Simulation summary

When Rh substituting for Ir (4-fold site) in BaIr2Sn2 (Cmme) (1 in 12) is calculated with r2SCAN, the N(E) within ~0.4 eV of E_F is 0.579 states/eV per atom. When the (11-20) surface of corundum-type indium oxide (5.5 Å film) is calculated with HISS (remark: doubtful: it includes the strain energy of another functional's geometry), the E_surf is 1.47 J/m2. When Fe8Pt (I4/mmm) is calculated with r2SCAN (remark: doubtful: it includes the strain energy of another functional's geometry), the formation energy per atom is -0.09 eV atom⁻¹. We ran r2SCAN on Nb2Mo2C3 (C2/m) (remark: doubtful: the cell may not be fully relaxed) and found that its N(E) within ~0.4 eV of E_F is 0.407 states/eV per atom.